First-principles data

When Ga$_{2}$O$_{4}$Sr (Fd$\bar{3}$m) is calculated with HSE06, the theoretical bandgap is 3.80 eV. When Ga2O4Sr (phase not stated) is measured, the optical gap is 4.7 eV (optical absorption).

When the (010) surface of WIrRh (P21/m) (10.8 Å film) is calculated with PBEsol, the surface energy per unit area is 2.91 J/m^2.